With r²SCAN+rVV10, we obtain for Ba3WN3 in P63/m, #176 an average atomic basin volume of barium from Bader analysis of 29.1 Å^3, an average atomic basin volume of tungsten from Bader analysis of 21.3 Å^3 and an average atomic basin volume of nitrogen from Bader analysis of 18.4 Å^3.

With r²SCAN+rVV10, we obtain for SrIr4Bi12 in Im-3, #204 a volume-normalised absorption cross-section of a small spherical particle in water over 400–700 nm of 11 μm²/μm³ and a volume-normalised absorption cross-section of a small spherical particle in water over 700–1350 nm of 2.8 μm²/μm³.

With r2SCAN, we obtain for B20 MnSi in P213, #198 a partial DOS of Mn 3d states at E_F per eV and Mn atom of 0.41 and a partial DOS of Si 3p states at E_F per eV and Si atom of 0.052.

Calculations on La5Au2C2 in Pbam, #55 with r2SCAN yield a computed E_g of 0.00 eV.

Calculations on Cs2Ca3Cl8 in C2/m, #12 with r²SCAN+rVV10 yield an atomic volume of 34.9 Å3/atom.

With r²SCAN+rVV10, we obtain for Ba3Sr3As2P4 in P-62m an elastic stiffness constant C11 of 71.0 GPa, an elastic stiffness constant C12 of 30.6 GPa, an elastic stiffness constant C13 of 28.8 GPa, an elastic stiffness constant C33 of 77.0 GPa and an elastic stiffness constant C44 of 29.6 GPa.

Calculations on Heusler ScCo2Ga with r2SCAN yield a per-atom electron population of the occupied Sc(3d) states of 2.1, a mean energy of the filled scandium 3d states measured from the Fermi level of -1.91 eV, a per-atom electron population of the occupied Co(3d) states of 7.9, a mean energy of the filled cobalt 3d states measured from the Fermi level of -1.42 eV, a per-atom electron population of the occupied Ga(4s) states of 1.2 and a mean energy of the filled gallium 4s states measured from the Fermi level of -6.98 eV.

With r2SCAN, we obtain for AcAg2F6 in C2/m, #12 a DOS at E_F with SOC of 0.33 per eV per atom.